Calculated properties

PET-OMat-S (machine-learned potential) run on CdAc4HgGe2 (R-3m) finished: volume = 31.5 Å³/atom
DFT-PBE run on TaNbS5 (No. 74) finished: longest center-to-vertex distance in the Ta coordination polyhedron = 2.654 angstrom
PW91 run on InScAl2N4 (No. 111), using the InGaAl2N4 cell parameters finished: computed Eg (direct) = 2.860 eV
DFT-PBEsol run on germanium dibromide (GeBr2), 2D form (remark: without LO-TO splitting) finished: highest Γ-point phonon frequency = 208 cm^-1
DFT-PBE run on GaAl5N6 (P31m), +2% biaxial strain in the (11-20) plane, other dimensions held (remark: without LO-TO splitting) finished: highest Γ-point phonon frequency = 672 cm^-1
DFT-PBEsol run on bismuth nickelate (BiNiO3) (No. 161), under biaxial strain of -0.5% in the (0001) plane finished: strain energy = 0.665 meV/atom, mean in-plane normal stress in the tension-positive convention = -1.559 GPa
DFT-PBEsol run on WMoIrPt (No. 25) finished: D(E) averaged from about 0.2 eV below to about 0.2 eV above EF = 0.505 states/eV per atom, mean Fermi velocity ⟨vF⟩ = 5.288 10⁵ m/s, direction-averaged Drude plasma frequency = 5.434 eV, bulk resistivity × MFP, directional mean = 9.977 10⁻¹⁶ Ω m²
PBEsol+SOC run on thallium phosphide (TlP) (No. 221) finished: ΔEf = 0.55 eV per atom
DFT-PBEsol run on MoNbCN (No. 160) finished: computed bandgap = 0.00 eV
DFT-PBE run on Sc2InN3 (No. 12), under biaxial strain of +0.8% in the (001) plane finished: longest center-to-vertex distance in the In coordination polyhedron = 2.351 angstrom, εzz (z normal to the (001) plane) = -0.589 %
mBJ run on hafnium germanate (HfGeO4) (No. 18) (remark: doubtful) finished: direction-averaged hole mass mh (harmonic mean) = 1.984 m_e
DFT-PBEsol run on In2Ga2PSb3 (R3m) finished: ΔEf = -0.11 eV per atom
DFT-PBE run on lanthanum oxide (La2O3) (No. 191), input structure in space group P-62m finished: computed Eg (direct) = 2.069 eV [experiment: La2O3 (C-form, Ia-3): optical gap = 5.6 eV (film, onset of strong absorption, UV absorption edge)]
DFT-PBE run on Ti3Fe6Sn2C (No. 164) finished: D(E) averaged from about 0.4 eV below to about 0.4 eV above EF = 0.564 states/eV per atom
PW91 run on HfNb3O8 (No. 111) finished: D(E) averaged from about 0.4 eV below to about 0.4 eV above EF = 0.697 states/eV per atom
DFT-HSE06 run on HfSSe (P3m1), -1% uniaxial strain along [11-20] finished: computed Eg (direct) = 2.275 eV
PET-MAD-S 1.6 (machine-learned potential) run on Ti2MoCN2 (No. 44) finished: Hill-averaged shear modulus GH = 131.4 GPa, Hill-averaged Young's modulus = 338.5 GPa
SevenNet-0+D3(BJ) (machine-learned potential) run on InAlPAs (P3m1), -1% biaxial strain in the (0001) plane finished: volume = 23.7 Å³/atom
DFT-PBE run on Ba2SeS (P4/mmm) (remark: without LO-TO splitting) finished: highest Γ-point phonon frequency = 140 cm^-1
PBEsol+SOC run on ordered Hf0.5Ti0.5N (No. 187), using the HfZrN2 cell parameters finished: D(E) averaged from about 0.2 eV below to about 0.2 eV above EF = 0.327 states/eV per atom
DFT-PBEsol run on ordered In0.5Ga0.5Se, 2D form, uniaxial strain of +2% parallel to the shortest primitive vector, no Poisson relaxation finished: mean nearest-neighbour distance = 2.556 angstrom, thickness excluding van der Waals radii = 5.058 angstrom, minimum distance from Ga to its nearest neighbors = 2.500 angstrom, longest center-to-vertex distance in the Ga coordination polyhedron = 2.608 angstrom
DFT-PBEsol run on AuIn (Cmmm), at 3 GPa finished: volume = 19.6 Å³/atom
PET-MAD-S 1.6+D3(BJ) (machine-learned potential) run on In2AlP2As (No. 8) finished: bulk modulus B0 = 68 GPa
PBE+D3(BJ) run on rock-salt cadmium telluride (No. 225) finished: computed bandgap = 0.00 eV [experiment: CdTe (zincblende, F-43m): band gap = 1.43 eV (298 K)]
DFT-PBEsol run on TiCo2Mn (No. 225) finished: ρ_calc = 7.713 g cm⁻³, mean nearest-neighbour distance = 2.489 angstrom, a-axis length = 5.749 angstrom, mean bond length between the Mn site and its 8 nearest neighbours = 2.489 angstrom
DFT-PBEsol run on scandium aluminate (ScAlO3) (No. 161), under biaxial strain of -1.6% in the (0001) plane finished: a-axis length = 4.986 angstrom, unit cell dimension c = 13.34 angstrom, ρ_calc = 4.161 g cm⁻³, mean nearest-neighbour distance = 1.897 angstrom, minimum distance from O to its nearest neighbors = 1.862 angstrom, longest center-to-vertex distance in the O coordination polyhedron = 2.175 angstrom [experiment: unstrained ScAlO3 (perovskite, Pnma): density = 4.28 g/cm³]
rev-vdW-DF2 run on Cu3Au-type Pd3Sn (remark: without LO-TO splitting) finished: highest Γ-point phonon frequency = 199 cm^-1
DFT-PBEsol run on YGaN2 (No. 141) finished: effective mass of electrons = 0.41 m_e
PET-OMat-S (machine-learned potential) run on SnWO5 (No. 31) (remark: doubtful) finished: frequency of the lowest Γ-point optical mode (negative values denote imaginary frequencies) = -28.34 cm^-1
MACE-MPA-0 (machine-learned potential) run on Zn2HfSiO6 (R3) finished: ΔEf = -2.49 eV per atom
optB88-vdW run on Ge2BiSb3Te8 (R3m) finished: volume = 33.5 Å³/atom
PBE+D3(BJ) run on GaAlSeS (P3m1), -1.2% biaxial strain in the (0001) plane finished: frequency of the lowest Γ-point optical mode (negative values denote imaginary frequencies) = 21.28 cm^-1, mean electronic dielectric constant ε∞ = 6.784, n∞ (orientational average) = 2.604